Calculated properties

- LiSc3O4 (I4/mmm), (001) surface: r2SCAN meta-GGA specific surface energy 1.12 J/m2